At the r2SCAN+SOC level, CaZrN2 in Imma (remark: doubtful: it includes the strain energy of another functional's geometry) shows a formation energy of -1.63 eV per atom. According to HSEsol, LiFeC2O6 in R-3 (remark: not the ground state) has a magnetic moment of 0.50 μB per atom. At the SOGGA level, MgNiGe2 in Cmcm shows a volume of 16.1 Å³ per atom. At the vdW-DF2 level, Cu4LiAl in C2/m (+2% strain applied along the [001] axis) shows a density of states within about 0.2 eV of the Fermi level of 0.305 states/eV per atom, an energy relative to the unstrained cell of 0.853 meV/atom and a uniaxial stress, positive in tension of 0.759 GPa.